Simulation summary

With r2SCAN+rVV10, we obtain for a neutral fluorine vacancy (site 1 of 3) in VB$_2$F$_8$ [C2/m] (supercell size: 33 atoms) a net spin magnetization integrated over the cell of 10 μB and a largest atomic spin magnetic moment of 2.578 μB. With DFT-r2SCAN, we obtain for Fe substituting for V in VPO4F [C2/c] (1 in 4) a net spin magnetization integrated over the cell of 7 μB and a largest atomic spin magnetic moment of 4.195 μB. Calculations on Ag substituting for Mg in MgGeP2 [I-42d] (6.25% Ag) with DFT-PBEsol (remark: doubtful: the moment doesn't fit the electron count, so bands are partly filled on this k-mesh) yield a net spin magnetization integrated over the cell of 0.746 μB and a largest atomic spin magnetic moment of 0.087 μB. With DFT-r2SCAN, we obtain for a neutral Al vacancy in FeAl2 [Fddd] (48-atom cell) (remark: doubtful: the moment doesn't fit the electron count, so bands are partly filled on this k-mesh) a net spin magnetization integrated over the cell of 2.852 μB and a largest atomic spin magnetic moment of 2.219 μB. Calculations on W substituting for Si in MgCu2SiSe4 [Pmn21] (1 in 4) with DFT-PBEsol yield a net spin magnetization integrated over the cell of 2 μB and a largest atomic spin magnetic moment of 1.107 μB. With DFT-r2SCAN, we obtain for lutetium substituting for calcium in a sheet of CaFAt (on 1 of 8 sublattice sites) a net spin magnetization integrated over the cell of 1 μB and a largest atomic spin magnetic moment of 0.275 μB. Calculations on a neutral bismuth vacancy (site 1 of 2) in a sheet of Bi$_2$O$_2$BrI (supercell size: 24 atoms) with SOGGA (remark: doubtful) yield a net spin magnetization integrated over the cell of 0.106 μB and a largest atomic spin magnetic moment of 0.021 μB. Calculations on cadmium substituting for aluminum in L10 AlMn (on 1 of 16 sublattice sites) with DFT-HSE06 (remark: doubtful) yield a net spin magnetization integrated over the cell of 59.93 μB. Calculations on a neutral native titanium interstitial in barium titanium tin oxide Ba$_2$TiSnO$_6$ [Fm-3m] (supercell size: 40 atoms) with r2SCAN+D3(BJ)-ATM yield a net spin magnetization integrated over the cell of 2 μB and a largest atomic spin magnetic moment of 0.777 μB. With DFT-r2SCAN, we obtain for zinc substituting for gallium in Fe-Co-Ga compound Fe$_4$CoGa [P4/mmm] (on 1 of 4 sublattice sites) (remark: doubtful) a net spin magnetization integrated over the cell of 49.38 μB. With DD-PBE0, we obtain for zinc substituting for boron in RaB$_2$PbO$_6$ [R-3] (on 1 of 8 sublattice sites) a net spin magnetization integrated over the cell of 1 μB and a largest atomic spin magnetic moment of 0.246 μB. Calculations on Sr substituting for La (site 1 of 2) in La4MnOSe6 [P63mc] (1 in 8) with DFT-PBEsol yield a net spin magnetization integrated over the cell of 9.002 μB and a largest atomic spin magnetic moment of 4.068 μB.